Calculations on the (100) surface of Mg2Sn5 in P4/mbm (10.4 Å film) with HSE06 yield a work function of 3.98 eV.

With PBEsol, we obtain for a Hg_Al center (site 6 of 9) in Al9Cu2Pt4 in P3m1, No. 156 (1 in every 27 substituted) a N(E) within ~0.4 eV of E_F of 0.203 states/eV per atom.